Crystal & Symmetry & System & Theory & Remark & Calculated bandgap energy [eV] \\
\hline
Sn4PbAs2 & P1, #1 & - & DFT-LDA & - & 0.0 \\
LiBa4Bi3O12 & Im-3m, #229 & uniaxially strained by +2% along [111] & DFT (PBEsol) & doubtful: two programs disagree under PBEsol & 0.3 \\
Sn4WSe10 & R3m, #160 & - & r2SCAN+rVV10 & - & 0.0 \\
ordered In0.6Al0.4Sb0.6As0.4 & Cm, #8 & external pressure of 0.5 GPa & vdW-DF-C09 & doubtful: the gap is so narrow that the bands may be crossed or inverted & 0.1 \\
COS & R3m, #160 & +2% (10-10) biaxial strain & rev-vdW-DF2 & - & 4.6 \\
CdPb4Se5 & I4/mmm, #139 & -1% (110) biaxial strain & HSE06 hybrid DFT & - & 0.8 \\
C7H7ClO4 & P-1 & at 2 GPa & HSE06+D3(BJ) & doubtful: the cell isn't fully relaxed & 3.5 \\
C4H20B4Cl2N2O6 & P-1 & +2.4% uniaxial strain along [010] & PBEsol+D3(BJ) & - & 3.7 \\
WPd5Te & P4/mmm & - & DFT (PBEsol) & - & 0.0 \\
In2Ga2B4AsP7 & P1, #1 & 32% unlike-species pairs, P1 ordering & evGW@r2SCAN & doubtful: a label or description may not fit the structure that was computed & 1.1 \\
Co6BSnPb & P4/nmm, #129 & - & PBEsol+DMFT & - & 0.0 \\
C6H8O4 & P1, #1 & +3.6% (010) biaxial strain, out-of-plane dimension fixed & vdW-DF-cx & - & 3.3 \\